First-principles data

We ran DFT-HSE06 on an O vacancy near the interface of Al2O3 on In0.5Ga0.5As(110) (2.5 Å into the amorphous Al2O3 from interface 2, the lower (110) face of In0.5Ga0.5As against Al2O3, at a site bonded to 3 Al, Fermi level at the VBM of In0.5Ga0.5As, against O2 molecules) (remark: one site in one model; not converged with the cell's size; not checked against measurements) and found that its ΔH$_{f}$ (q = +1) is 5.89 eV and its ΔH$_{f}$ (q = 0) is 5.23 eV.

We ran RPBE//r2SCAN+rVV10 on the etch step *NH + HF(g) → F (on 1 Zr) + *NH-H (HF splitting its H-F bond; once the site has reacted with 1 HF) on unpassivated ZrN(100) surface (1.36 nm² cell) (remark: not checked against measurements; a barrierless path may exist) and found that its energy barrier from the adsorbed state is 0.66 eV, its TS energy relative to separated reactants is -0.12 eV and its reverse activation barrier, E$_{a}$,rev is 1.76 eV.

When the reaction SiH3N(CH3)2* → SiH2N(CH3)2* + H* on Si-terminated IrSi(011) (axes b < a < c) precovered with 3.8 PF3 per nm² (1.57 nm² cell) is calculated with RPBE//rev-vdW-DF2 (remark: the layer rearranges into a higher form than its reference, and a lower one may exist; any barrier to entering the layer is left out), the apparent activation energy relative to the gas-phase reactant is 1.48 eV.

When the aqueous conversion of [Bi(CH3N5)(OH)2(H2O)3]⁺ (distorted octahedral, singlet, ligand bound by 1 ring N, protonated at ring N) to [Bi(CH3N5)(OH)2(H2O)2]⁺ (square pyramidal, singlet, ligand bound by 1 ring N, protonated at ring N) (balanced by liquid water; ligand, in any protonation state: 5-aminotetrazolate) is calculated with PBE0-D3(BJ)/SMD//B3LYP-D4 with no outer waters (remark: not checked against measurements), the standard free energy change ΔG° at 25 °C is -13.2 kJ mol⁻¹.

We ran LAK ΔSCF on r2SCAN geometries on an O atom (of a hydroxyl; neighbours Zn at 2.03 Å (which has 5 O), Zn at 2.19 Å (3 O), Zn at 2.19 Å (5 O); H at 0.977 Å; 0.98 Å from the defect) at interstitial H (charge -1; as a hydroxyl; nearest metals Zn at 2.5 Å, Zn at 2.6 Å, Zn at 2.7 Å, Zn at 2.7 Å and Zn at 2.8 Å) in amorphous InZnO_x (In/Zn = 1/3) (remark: a learned potential made the glass; it may ionize in a larger cell; metals trap two of the electrons, and in HSE06 such forms are almost never as stable as charge +1; includes a lasting rearrangement of the glass; without the cell's charged background, about 0.2 eV higher per unit of positive charge) and found that its O 1s core-level binding energy shift relative to the O average in the defect-free film is 1.14 eV.

When the dissociation step Si$_{2}$H$_{6}$(ad) → 2 SiH$_{3}$(ad) on the HfSi(210) slab terminated by Si atoms (lattice constants b < c < a) is calculated with harmonic transition-state theory on rev-vdW-DF2 (remark: this method missed its lab check on barriers), the log10 k$_{b}$ (s⁻¹ per site, unit coverages) at 300 °C is 7.2 and the log10 of the reactive sticking coefficient at 300 °C is 0.0.

When an ordered monolayer of the phosphonic acid C6H2F5O3P (R-PO(OH)2 → RPO3H* + ½ H2, R = pentafluorophenyl) on clean aluminum (111) surface (2.9 molecules per nm², 1 per cell) is calculated with BEEF-vdW on rev-vdW-DF2 geometries (remark: not checked against measurements; a thicker slab binds a little more weakly), the ΔE$_{rxn}$ per molecule (vs uncoated surface + gas, negative if favourable) is -2.52 eV.

When an O atom (bonded to 3 Ga; 3.06 Å from the defect) at an O vacancy (charge 0; the missing O was bonded to 3 Ga; nearest metals Ga at 1.4 Å, Ga at 1.7 Å, Ga at 2.3 Å, Ga at 3.3 Å and Ga at 3.4 Å) in a-Ga$_{2}$O$_{3}$ is calculated with DFT-r2SCAN (remark: not checked against measurements; a learned potential made the glass; includes a lasting rearrangement of the glass; with the core hole its sign may differ), the initial-state contribution to the O 1s binding energy shift from the average over O atoms in the defect-free film is -0.32 eV and the O 1s binding energy shift in the initial-state approximation, relative to the same atom without the defect is -0.18 eV.

When zinc blende GaN co-doped with 4.17% Li and 8.33% Ti on the cation sites (stress-free, one quasi-random Ga42Ti4Li2N48 cell) is calculated with r2SCAN+rVV10 (remark: not checked against measurements), the a-axis lattice constant is 4.501 Å.

We ran rev-vdW-DF2 on the reaction CH2CH* → C2H2* + H* on Al-terminated Ni2Al3(10-11) (remark: not checked against measurements) and found that its ΔE of reaction with adsorbates at infinite separation is -0.34 eV.

We ran PBEsol on HSE06 geometries on W$_{\mathrm{Zr}}$ in monoclinic zirconia in P2$_{1}$/c (charge 0, spin 1, about C1 symmetry, nucleus: W with 7 O at 2.02 to 2.20 Å, part of the defect and with the most spin) (remark: transition-metal guests' couplings missed their lab check; the orbital term is left out, and may be large; the isotropic part lacks core polarization) and found that its ¹⁸³W anisotropic HFCC (A∥ − A$_{iso}$)/2 is 9.39 MHz.

We ran PBEsol on HSE06 geometries on Zn on Si's site next to interstitial Ni in diamond cubic Si in Fd-3m (charge 0, spin 1, about C3v symmetry, nucleus: Si with 4 Si at 2.34 to 2.36 Å, 4.92 Å from the atom with the most spin, mean of 3 alike) (remark: the ground state is unsure) and found that its N↑ − N↓ in the atom's Voronoi cell is 0.026 electrons.

We ran DFT-r2SCAN on the Rh(111)/Si-terminated 3C-SiC(111) coincidence interface containing Ru (substituting on the most open Rh site, one solute atom per 0.75 nm², matched at 4:3 surface cells, rotated by 30°, SiC strained by 0.7% and 0.7%) (remark: not checked against measurements; an idealized interface, with no sites tried inside the SiC) and found that its solute segregation energy, referenced to a substitutional site in bulk Rh (negative values favour segregation) is 0.41 eV.

We ran DFT-r2SCAN on F on C's site next to Ge on Si's site in 4H-SiC in P63mc (4H polytype, charge +1, on the C site with 4 Si at 1.89 Å and the Si site with 4 C at 1.89 to 1.90 Å, atom: F with 2 Si at 1.79 to 1.80 Å, part of the defect) and found that its net Bader charge on F in the ground state is -0.99 e.

When octafluorocyclobutane adsorbed on bare AlN(10-10) (coverage 1.08 per nm², intact) is calculated with r2SCAN+rVV10, the distortion energy of the surface on adsorption is 0.02 eV, the E$_{def}$(adsorbate) is 0.05 eV, the E$_{int}$ between the deformed adsorbate and surface is -0.69 eV and the E$_{c}$^nl contribution to E$_{ads}$ is -0.32 eV.

We ran r2SCAN molecular dynamics on the recoil ejection of Hf from the surface of a-HfO$_{2}$ with each replaced O exchanged for 2 Br, 0.8 per nm², starting from the bare surface (kick along the outward normal to the Hf atom, which has 5 Hf-O and 1 Hf-Br bonds to the surface and lies 1.65 Å below the highest atom, 1.19 nm² cell at 0 K, one trajectory after a recoil of 19.2 eV, the departing fragment being the kicked atoms with any ligands that hung on them, less any that have broken away) (remark: a learned potential made the glass) and found that its inward force on the departing fragment at 109.49 fs is 1.31 eV/Å, its inward force on the departing fragment at 145.04 fs is -0.13 eV/Å, its inward force on the departing fragment at 184.38 fs is -1.48 eV/Å, its inward force on the departing fragment at 212.8 fs is 0.64 eV/Å, its inward force on the departing fragment at 244.82 fs is -0.98 eV/Å and its inward force on the departing fragment at 286.74 fs is 0.36 eV/Å.

We ran LAK ΔSCF on r2SCAN geometries on an O atom (neighbours Ga at 1.86 Å (which has 4 O), In at 2.11 Å (5 O), In at 2.11 Å (6 O); 2.78 Å from the defect) at an O vacancy (charge +2; the missing O was bonded to 3 In and 1 Ga; nearest metals In at 2.4 Å, Ga at 2.5 Å, In at 2.5 Å, In at 2.6 Å and Ga at 3.3 Å) in amorphous InGaO_x (In/Ga = 2/1) (remark: not checked against measurements; a learned potential made the glass; includes a lasting rearrangement of the glass; without the cell's charged background, about 0.2 eV higher per unit of positive charge) and found that its O 1s core-level binding energy shift relative to the O average in the defect-free film is 0.50 eV.

We ran r2SCAN ΔSCF on r2SCAN+rVV10 geometries on a surface Ti atom (bonded to H and 5 N; 0.1 Å below the adsorbate-free surface's top heavy atom; one of 2 alike) beside intact adsorbed SiH3(NMe2) on bare, unpassivated (100) TiN (coverage 0.86 per nm²) (remark: its lab check passed, but had no case like this; its calibration, in a metal, may not carry over) and found that its Ti 2p3/2 core-level binding energy relative to E$_{F}$ (calibrated against one experimental peak) is 454.80 eV.

When the reaction Si-C + H2S → Si-SH + H-C of one molecule with one Si-C bond in Si$_{32}$C$_{16}$O$_{48}$H$_{32}$ model of organosilicate glass (SiCOH) in which one bridge in four is CH$_{2}$ (at one 1.9 Å bond picked for a low product, with the attacked Si bonded to 1 O and 3 C, and the leaving C to 2 H and 2 Si at angles of 108°, 109° and 117° to the bond) is calculated with r2SCAN on r2SCAN+rVV10 geometries (remark: the same calculation in r2SCAN+rVV10 missed its lab check on reaction energies; the glass is a bond-switching model), the ΔE$_{r}$ with respect to the isolated gas molecule and the empty glass host (exothermic if < 0) is -0.35 eV.

We ran DFT-HSE06 on the Sn$_{\mathrm{In}}$-N$_{\mathrm{O}}$ associate in c-indium oxide (in its lowest form at each charge) (remark: the supercell may bias an open shell's anisotropy; not checked against measurements) and found that its ΔE^f (q = +1, E$_{F}$ = E$_{v}$, hydrostatic, ΔV/V$_{0}$ = -1.5%) is 5 meV, its ΔE^f (q = +1, E$_{F}$ = E$_{v}$, hydrostatic, ΔV/V$_{0}$ = +1.5%) is -5 meV, its change in defect formation energy at -2% biaxial strain in the (001) plane, most favorable orientation, charge state +1, Fermi level at the VBM is -32 meV, its change in defect formation energy at +2% biaxial strain in the (001) plane, most favorable orientation, charge state +1, Fermi level at the VBM is -15 meV, its ΔE$_{form}$ (-1% strain, uniaxial stress ∥ [110], q = +1, E$_{F}$ at VBM, most stable orientation) is -14 meV and its ΔE$_{form}$ (+1% strain, uniaxial stress ∥ [110], q = +1, E$_{F}$ at VBM, most stable orientation) is -10 meV.

When an O atom (bonded to 2 In, 1 Ga and 1 Zn; 2.82 Å from the defect) at an O vacancy (charge 0; the missing O was bonded to 3 In; nearest metals In at 1.9 Å, In at 2.0 Å, In at 2.6 Å, Ga at 2.7 Å and Ga at 3.2 Å) in amorphous In-Ga-Zn oxide (In:Ga:Zn = 2:1:3) is calculated with DFT-r2SCAN (remark: not checked against measurements; a learned potential made the glass; with the core hole its sign may differ), the initial-state contribution to the O 1s binding energy shift from the average over O atoms in the defect-free film is -0.10 eV and the O 1s binding energy shift in the initial-state approximation, relative to the same atom without the defect is 0.14 eV.

When Cr$_{\mathrm{Ti}}$ in rutile titanium dioxide (net spin 0 μB at charge +2 and 1 μB at charge +1) is calculated with HISS (remark: a lower electronic state was found; depends on the cell's size; such values missed their lab check), the luminescence band width at 0 K for capture of an electron by the defect with charge +2 is 0.52 eV.

When O-site N near the a-Al$_{2}$O$_{3}$/a-InGa$_{3}$Zn$_{2}$O$_{8}$ interface (1.8 Å into the amorphous Al2O3 from interface 1, at a site bonded to 2 Al + 1 Ga, Fermi level at the VBM of amorphous InGa3Zn2O8, against N2 molecules and O2 molecules) is calculated with DFT-r2SCAN (remark: one site in one model; not checked against measurements), the ΔH$_{f}$ (q = +1) is 3.88 eV, the ΔH$_{f}$ (q = 0) is 4.74 eV and the ΔH$_{f}$ (q = -1) is 6.37 eV.

When interstitial Pd in HfZrO4 in Cmmm (with the pure elements as reservoirs) is calculated with DFT-HSE06 (remark: a lower state may be missing; a hybrid suits this metal reservoir poorly; not checked against measurements), the ΔH$_{f}$ (E$_{F}$ = E$_{VBM}$ + E$_{g}$/2) is 3.37 eV, the ground-state defect charge for E$_{F}$ − E$_{V}$ = E$_{g}$/2 is 1 e, the energy of formation for net charge +4 with the electron chemical potential at the VBM is -4.86 eV, the energy of formation for net charge +3 with the electron chemical potential at the VBM is -3.55 eV, the energy of formation for net charge +2 with the electron chemical potential at the VBM is -1.90 eV and the energy of formation for net charge +1 with the electron chemical potential at the VBM is 0.69 eV.